We ran DFT-PBEsol on tetragonal intermetallic BaMgBi₂ [P4/nmm] and found that its E_f is -0.68 eV atom⁻¹.

We ran DFT-HSE06 on rhombohedral vanadium iridium carbide V₂IrC [R3m] (remark: doubtful: it includes the strain energy of another functional's geometry) and found that its E_f is -0.67 eV atom⁻¹.

When orthorhombic Ag₂HgSiSe₂Te₂ [Aem2] is calculated with DFT-PBEsol, the E_f is -0.14 eV atom⁻¹.

We ran DFT-HSE06 on tetragonal intermetallic Ta₃NbMn₂ [P4/mmm] (remark: doubtful: it includes the strain energy of another functional's geometry) and found that its E_f is 0.29 eV atom⁻¹.

When orthorhombic MoW₂Ge₃Si₃ [Amm2] is calculated with PET-OMAD-S (machine-learned potential), the E_f is -0.28 eV atom⁻¹.

We ran DFT-PBEsol on tetragonal intermetallic PtAuPdCu₃ [I4/mmm] and found that its E_f is -0.11 eV atom⁻¹.

When trigonal intermetallic RbLi₂AcBi₂ [P3̄m1] is calculated with DFT-HSE06, the E_f is -0.82 eV atom⁻¹.

We ran DFT-PBEsol on orthorhombic intermetallic Ti₆MoCo₅ [Immm] and found that its E_f is -0.39 eV atom⁻¹.

We ran PET-OMat-S (machine-learned potential) on Co3IrAl3Ga [Pmmm] and found that its E_f is -0.60 eV atom⁻¹.

We ran DFT-PBEsol on monoclinic MgLi₂SiSeS₃ [Cm] and found that its E_f is -1.11 eV atom⁻¹.

When a two-dimensional crystal of tetragonal ruthenium monosulfide [P4/nmm] (1-layer slab) is calculated with PET-OMAD-S (machine-learned potential) (remark: doubtful: it includes the strain energy of another functional's geometry), the E_f is -0.37 eV atom⁻¹.

When trigonal zirconium telluride Zr₅Te₆ [P3̄m1] is calculated with DFT-PBEsol, the E_f is -0.96 eV atom⁻¹.

When a two-dimensional crystal of monoclinic titanium molybdenum sulfide TiMo₂S₆ [Cm] (1-layer slab) is calculated with rVV10, the E_f is -0.95 eV atom⁻¹.

When Sr4Zn4Bi3AsF4 [I4mm] is calculated with DFT-PBEsol, the E_f is -1.73 eV atom⁻¹.

We ran GAM on monoclinic Mg₄AgAu₅InHg [P2/m] and found that its E_f is -0.21 eV atom⁻¹.

When monoclinic Bi₂Se₃O₁₀ [C2/c] is calculated with DFT-HSE06, the E_f is -0.91 eV atom⁻¹.

When hexagonal intermetallic Sc₃Ru₂PdIn₃ [P6̄2m] is calculated with optB88-vdW (remark: doubtful: it includes the strain energy of another functional's geometry), the E_f is -0.48 eV atom⁻¹.

When triclinic PbSn₅SeS₅ [P1] is calculated with DFT-PBEsol, the E_f is -0.47 eV atom⁻¹.

We ran DFT (LDA) on tetragonal intermetallic FePt₂Zn [P4/mmm] (remark: doubtful: it includes the strain energy of another functional's geometry) and found that its E_f is -0.35 eV atom⁻¹.

When rhombohedral barium lead scandium oxide Ba₂PbSc₄O₉ [R3̄m] is calculated with DFT-HSE06, the E_f is -3.12 eV atom⁻¹.

We ran DFT-r2SCAN on orthorhombic Mg₂Cd₃S₃Se₂ [Imm2] and found that its E_f is -1.12 eV atom⁻¹.

When monoclinic In₅GaN₄Sb₂ [Cm] is calculated with PET-OMat-S (machine-learned potential), the E_f is 0.13 eV atom⁻¹.

When tetragonal platinum aluminum germanide Pt₇AlGe₂ [I4/mmm] is calculated with DFT-r2SCAN, the E_f is -0.53 eV atom⁻¹.

When cubic intermetallic ScZrPtPd [F4̄3m] is calculated with WC (remark: doubtful: it includes the strain energy of another functional's geometry), the E_f is -0.94 eV atom⁻¹.